Computed values

reaction Si3H8* → SiH3SiH2* + SiH3* on Ru/Si-terminated CsCl-type RuSi(110) precovered with 6.2 CO per nm², periodic surface cell of 0.97 square nanometres; rev-vdW-DF2 (remark: this method missed its lab check on clean surfaces' barriers; the barrier may be too high, as the path starts above the reactants' lowest state; the saddle has no imaginary mode on a rigid slab; the surface itself rearranges); E<sub>a</sub>,rev (from separately adsorbed products): 2.16 eV; transition-state energy relative to the gas-phase reactant: -0.17 eV
Si<sub>3</sub>H<sub>8</sub>* → SiH<sub>3</sub>SiH<sub>2</sub>SiH<sub>2</sub>* + H* on O-precovered, Si-terminated tetragonal WSi<sub>2</sub>(112) (12.9 O/nm²), periodic surface cell of 1.24 square nanometres; optB88-vdW//rev-vdW-DF2 (remark: the same calculation in rev-vdW-DF2 missed its lab check on clean surfaces' barriers; the surface itself rearranges; may include a further rebuilding of the surface); E<sub>a</sub>,rev (from separately adsorbed products): 1.56 eV; transition-state energy relative to the gas-phase reactant: 0.36 eV
CH<sub>3</sub>CH<sub>2</sub>OH* → CH<sub>2</sub>CH<sub>2</sub>OH* + H* on Rh(111) already carrying 3.0 × 10¹⁴ PF<sub>3</sub>/cm², periodic surface cell of 1.01 square nanometres; RPBE//rev-vdW-DF2; E<sub>a</sub>,rev (from separately adsorbed products): 0.60 eV; transition-state energy relative to that on the clean surface, both referenced to the gas phase: 0.09 eV
dissociation of adsorbed Si<sub>3</sub>H<sub>8</sub> into adsorbed SiH<sub>3</sub>SiHSiH<sub>3</sub> and adsorbed H on Ni-terminated δ-Ni<sub>2</sub>Si(100), axes ordered b < a < c, at a CO precoverage of 5.7 nm⁻², periodic surface cell of 1.05 square nanometres; rev-vdW-DF2 (remark: this method missed its lab check on clean surfaces' barriers; the layer rearranges into a higher form than its reference, and a lower one may exist; an adsorbate has partly split); E<sub>a</sub>,rev (from separately adsorbed products): 0.93 eV
NH<sub>3</sub>* → NH<sub>2</sub>* + H* on Mo(321) already carrying 3.0 × 10¹⁴ (CH<sub>3</sub>)<sub>3</sub>CN/cm², periodic surface cell of 1.67 square nanometres; r2SCAN+rVV10//rev-vdW-DF2 (remark: the same calculation in rev-vdW-DF2 missed its lab check on clean surfaces' barriers; the layer has a lower arrangement that the search missed; counts from the reactant's rearranged layer; the top may be too high, as its layer is in a higher form than the reactant's; the search may have missed a lower arrangement of the layer); E<sub>a</sub>,rev (from separately adsorbed products): 2.26 eV
the reaction CH4* → CH3* + H* on Si-terminated NbSi2(10-12) precovered with 7.8 CH3 per nm², 1.53 nm² cell; RPBE//rev-vdW-DF2 (remark: the surface itself rearranges; the layer rearranges into a higher form than its reference, and a lower one may exist; may include a further rebuilding of the surface); E<sub>a</sub>,rev (from separately adsorbed products): 0.85 eV
decomposition of surface-bound SiH<sub>3</sub>Cl to surface-bound SiH<sub>3</sub> and Cl on Si-terminated IrSi(011) (b < a < c) bearing an F precoverage of 5.1 per nm², periodic surface cell of 1.57 square nanometres; r2SCAN+rVV10//rev-vdW-DF2 (remark: the same calculation in rev-vdW-DF2 missed its lab check on clean surfaces' barriers); E<sub>a</sub>,rev (from separately adsorbed products): 2.63 eV; transition-state energy relative to the gas-phase reactant: 0.98 eV
cleavage of SiH<sub>3</sub>CH<sub>3</sub>* into SiH<sub>2</sub>CH<sub>3</sub>* and H* on the (111) face of Ni/Si-terminated NiSi predosed with 0.6 iPr-dad per square nanometre, 1.54 nm² cell, iPr-dad: 1,4-diisopropyl-1,4-diazabutadiene; rev-vdW-DF2 (remark: this method missed its lab check on clean surfaces' barriers; the saddle is mainly another motion than the bond's breaking); E<sub>a</sub>,rev (from separately adsorbed products): 1.44 eV; transition-state energy relative to the gas-phase reactant: -0.17 eV